{"compound": "hydroxylated MgO(111) substrate with 13.1 × 10¹⁴ bridging OH groups/cm²", "system": "Mg atom (in C5H5MgO3; bonded to C, and to 3 O of the surface) of the adsorbed product of the step O-Mg(C5H5)* + O3 → O-Mg(C5H5O3)* (earlier: MgCp2 binds at O-H and loses Cp as CpH), adsorbed at an areal density of 1.09/nm²", "method": "r²SCAN ΔSCF on r²SCAN+rVV10 geometries", "remark": "its lab check passed, but had no case like this; the product may have lower forms", "core-level Mg 2p3/2 binding-energy shift (relative to the substrate's own line) [eV]": 0.65, "initial-state part of the Mg 2p3/2 shift (relative to the substrate's own line) [eV]": 0.69, "final-state (screening) part of the Mg 2p3/2 shift (relative to the substrate's own line) [eV]": -0.04}
{"compound": "GaN (gallium(III) nitride)", "system": "Fe_Ga–Fᵢ complex, charge -1, spin 5/2, about Cs symmetry, nucleus: Ga with 4 N at 1.94 to 1.96 Å, 3.2 Å from the atom with the most spin, mean of 3 alike", "method": "PBEsol on HSE06 geometries", "remark": "the isotropic part lacks core polarization", "isotropic ⁶⁹Ga hyperfine coupling a [MHz]": 9.90, "axial ⁶⁹Ga hyperfine coupling b (A∥ = a + 2b) [MHz]": 1.13}
{"compound": "monoclinic zirconium oxide", "space_group": "P2₁/c", "system": "point defect Ga_Zr, spin state with total moment 3 μB for defect charge +2 and 2 μB for defect charge +1", "method": "r²SCAN + one-dimensional multiphonon theory with HSE06 coupling", "remark": "the same atoms are lower as another defect; one charge would lose its carrier to a band; the host also self-traps holes; from an extrapolated curve; such values missed their lab check badly, and real capture can be far faster", "direct multiphonon capture cross-section at 300 K (hole capture at charge +1) [cm²]": 2.3e-23}
{"compound": "HfO₂-on-SiO₂ dielectric stack on the (110) surface of silicon", "system": "Hf atom (bonded to 5 O at 2.02 to 2.11 Å; 3.3 Å from the defect's centre; 3.5 Å into the amorphous HfO2 from the SiO2/HfO2 interface nearest the channel's lower face) at interstitial H (charge +1; 5.2 Å into the amorphous HfO2 from the SiO2/HfO2 interface nearest the channel's lower face) in a stack", "method": "r²SCAN ΔSCF on HSE06 geometries", "remark": "atoms' shifts narrowly missed their lab check; one small model of the interface; includes a wider rearrangement of the stack; without the defect, a final state kept from drawing electrons into an empty level; a final state kept from drawing electrons into an empty level; the frozen core made Hf's shifts 21% too large in test molecules", "core-level Hf 4f binding-energy shift (relative to the same atom without the defect) [eV]": 0.70}